Q: What does r²SCAN give for Bi5Se8 (F-43m, cubic)?
A: The length of lattice vector a is 12.07 Å, the density ρ is 6.331 g cm⁻³, the ⟨d_NN⟩ is 2.800 Å and the shortest interatomic distance d_min is 2.726 Å.